Computed values

| Crystal | Symmetry | System | Theory | Remark | Result |
|---|---|---|---|---|---|
| α-quartz SiO2 | P3221 | interstitial Au, net spin 1 μB at charge +2 and 0 μB at charge +1 | DD-r²SCAN | - | transition level above valence band (+2/+1) 2.19 eV; transition level below conduction band (+2/+1) 8.39 eV |
| B4C | Cm | interstitial nitrogen | r²SCAN with HSE06 band edges | a lower state may be missing; the host's gap may be too narrow | transition level above valence band (0/-1) 1.32 eV; transition level below conduction band (0/-1) 2.47 eV |
| hexagonal La2O3 | P-3m1 | Sb on La's site, in its lowest form at each charge | DD-r²SCAN | not checked against measurements | transition level above valence band (0/-2) 4.58 eV; pressure coefficient of the transition level's height above the valence band (0/-2) 60 meV/GPa; pressure coefficient of the transition level's depth below the conduction band (0/-2) -57 meV/GPa |
| Zn_Sn in free-standing puckered monolayer SnSe | - | - | dielectric-dependent range-separated hybrid r²SCAN | such values missed their lab check | transition level above valence band (0/-2) 1.88 eV; transition level below conduction band (0/-2) 0.31 eV; transition level relative to the vacuum level (0/-2) -3.20 eV |
| ordered Hf0.5Zr0.5O2 | Pc | fluorine incorporated on the oxygen sublattice, alloy with ordered site occupancies, energetically preferred defect structure taken separately for each charge | HSE06 | its two charges lie on unlike sites or axes; not checked against measurements | transition level above valence band (+1/0) 5.27 eV; pressure coefficient of the transition level's height above the valence band (+1/0) 14 meV/GPa; pressure coefficient of the transition level's depth below the conduction band (+1/0) -3 meV/GPa |
| O substitutional at the Bi site of freestanding single-layer BiOCl | - | - | HSE06 | the same atoms are lower as another defect; such values missed their lab check | transition level above valence band (+2/0) 0.28 eV; transition level below conduction band (+2/0) 3.49 eV; transition level relative to the vacuum level (+2/0) -7.90 eV |
| α-Al2O3 | R-3c | Ru on Al's site, in its lowest form at each charge | HSE06 | not checked against measurements | transition level above valence band (+1/0) 2.71 eV; pressure coefficient of the transition level's height above the valence band (+1/0) 2 meV/GPa; pressure coefficient of the transition level's depth below the conduction band (+1/0) 49 meV/GPa |
| bixbyite In2O3 | Ia-3 | silver incorporated on the indium sublattice, 24d site, 6-fold O coordination, mean distance 2.19 Å | G0W0@r²SCAN + r²SCAN relaxation energies | less sure for a partly filled d or f shell; the host's gap may be too narrow; not converged with the cell's size; not checked against measurements | transition level above valence band (+1/0) 1.01 eV; transition level above valence band (0/-1) 2.08 eV |
| CaF2 | Fm-3m | interstitial nickel | r²SCAN with HSE06 band edges | a lower state may be missing; less sure for a partly filled d or f shell; an unsure finite-size correction; the host's gap may be too narrow | transition level above valence band (+2/+1) 4.57 eV; transition level below conduction band (+2/+1) 4.88 eV |
| zinc-blende Ge0.5Si0.5 | - | lanthanum incorporated on the germanium sublattice | r²SCAN with HSE06 band edges | not converged with the cell's size; less sure for a partly filled d or f shell; a charge may not be stable; this method missed its lab check | transition level above valence band (+1/0) 0.31 eV; transition level below conduction band (+1/0) 0.78 eV; transition level above valence band (0/-1) 0.48 eV; transition level below conduction band (0/-1) 0.62 eV |
| O_Se–V_Se complex with both defects in the same Se plane of free-standing monolayer 2H-MoSe2 | - | - | r²SCAN+rVV10 with spin–orbit coupling | such values missed their lab check | transition level above valence band (+1/0) -0.38 eV; transition level below conduction band (+1/0) 1.84 eV; transition level relative to the vacuum level (+1/0) -5.86 eV; transition level above valence band (0/-1) 1.21 eV; transition level below conduction band (0/-1) 0.26 eV; transition level relative to the vacuum level (0/-1) -4.28 eV |
| ordered Sc0.125Al0.875N | Cm | antimony incorporated on the scandium sublattice, atomically ordered alloy | r²SCAN with HSE06 band edges | a charge may not be stable; the host's gap may be too narrow | transition level above valence band (+2/+1) 3.42 eV; transition level below conduction band (+2/+1) 1.92 eV; transition level above valence band (+1/0) 3.56 eV; transition level below conduction band (+1/0) 1.78 eV; transition level above valence band (-1/-2) 5.16 eV; transition level below conduction band (-1/-2) 0.18 eV |